Computed values

rVV10 run on WNbSe4 (P-6m2), neutral vacant W site, supercell size: 24 atoms, reference: pure elements finished: energy of formation = 3.92 eV
LDA run on 2H-SiC, neutral antisite Si on the C sublattice, (0001) biaxial strain ε = +1.5%, 36-atom cell, C-rich limit (remark: doubtful: it includes the strain energy of another functional's geometry) finished: energy of formation = 3.51 eV
TPSS run on Ti3CN2 (P-3m1), neutral vacant Ti site (next to 3 C and 3 N), supercell size: 24 atoms, reference: pure elements (remark: doubtful: it includes the strain energy of another functional's geometry) finished: energy of formation = 5.63 eV
PBEsol run on Al2PbS4 (Cccm), neutral F at an interstitial site, supercell size: 28 atoms, reference: pure elements finished: energy of formation = -1.39 eV
r2SCAN run on tetragonal PdO (P42/mmc), neutral O interstitial, 32-atom cell, Pd-rich (remark: doubtful: it includes the strain energy of another functional's geometry) finished: energy of formation = 3.12 eV
MACE-MPA-0+D3(BJ) (machine-learned potential) run on Al5P4As (I-4), neutral As vacancy, 40-atom cell, from the pure elements finished: energy of formation = 3.37 eV
r2SCAN run on 2H-GaCuO2 (P63/mmc), neutral O vacancy, 32-atom cell, from the pure elements finished: energy of formation = 5.06 eV
PBE run on PbTaS2 (P63/mmc), neutral vacant Pb site, supercell size: 32 atoms, reference: pure elements (remark: doubtful: it includes the strain energy of another functional's geometry) finished: energy of formation = 0.37 eV
r2SCAN run on VWS4 (P-6m2), neutral vacant S site (next to 3 W), supercell size: 24 atoms, reference: pure elements (remark: doubtful: it includes the strain energy of another functional's geometry) finished: energy of formation = 3.11 eV
r2SCAN run on SnSi5C6 (Cm), neutral vacant C site (site 3 of 6), supercell size: 36 atoms, reference: pure elements finished: energy of formation = 4.84 eV
PBE run on Sn2ZnMgO6 (R3), neutral antisite Sn on the Mg sublattice, supercell size: 40 atoms, reference: pure elements (remark: doubtful: it includes the strain energy of another functional's geometry) finished: energy of formation = 5.42 eV
SevenNet-l3i5 (machine-learned potential) run on Rh2ZnO4 spinel, neutral vacant O site, supercell size: 56 atoms, reference: pure elements finished: energy of formation = 2.98 eV
MACE-MPA-0 (machine-learned potential) run on SnRb2O2 (P212121), neutral vacant O site (4-fold site), supercell size: 40 atoms, reference: pure elements finished: energy of formation = 3.98 eV
BLYP run on Mo2SSe3 (P-6m2), neutral antisite Se on the Mo sublattice (site 2 of 3), supercell size: 36 atoms, reference: pure elements (remark: doubtful: it includes the strain energy of another functional's geometry) finished: energy of formation = 5.99 eV
LDA run on SnGeO4 (P21/c), neutral O vacancy (next to 1 Ge and 2 Sn), 24-atom cell, from the pure elements (remark: doubtful: it includes the strain energy of another functional's geometry) finished: energy of formation = 4.05 eV
r2SCAN run on Ga3Al2BAsSb5 (P1), neutral B interstitial, 24-atom cell, from the pure elements (remark: doubtful) finished: energy of formation = 2.13 eV
r2SCAN run on Hf2ThO6 (P-31m), neutral interstitial Hf, supercell size: 27 atoms, reference: pure elements finished: energy of formation = 4.01 eV
PET-OMat-S (machine-learned potential) run on Ti3HfO8 (Cmmm), neutral antisite Hf on the Ti sublattice (site 1 of 2), supercell size: 24 atoms, reference: pure elements finished: energy of formation = -1.43 eV
SCAN run on SiSn (R3m), neutral vacant Sn site (next to 1 Si and 3 Sn), Si-rich case, periodic cell with 32 atoms (remark: doubtful: it includes the strain energy of another functional's geometry) finished: energy of formation = 1.94 eV
PET-OMat-S (machine-learned potential) run on As2Sb2Se3Te3, neutral vacant Sb site (next to 3 Se and 2 Te) in a sheet, supercell size: 30 atoms, reference: pure elements finished: energy of formation = 1.15 eV
PET-OMat-S+D3(BJ) (machine-learned potential) run on chalcopyrite ZnGeP2 (I-42d), neutral P vacancy, 32-atom cell, from the pure elements finished: energy of formation = 1.98 eV
vdW-DF-C09 run on GaIn2Sb3 (P3m1), neutral vacant Sb site (next to 1 Ga and 3 In), supercell size: 24 atoms, reference: pure elements (remark: doubtful: it includes the strain energy of another functional's geometry) finished: energy of formation = 1.96 eV
PBE run on TiSiC2 (P3m1), neutral vacant Ti site (site 3 of 3), supercell size: 36 atoms, reference: pure elements (remark: doubtful: it includes the strain energy of another functional's geometry) finished: energy of formation = 7.25 eV
MACE-MPA-0 (machine-learned potential) run on CdMg5O6 (C2/m), neutral vacant Mg site (site 2 of 3), supercell size: 24 atoms, reference: pure elements finished: energy of formation = 6.45 eV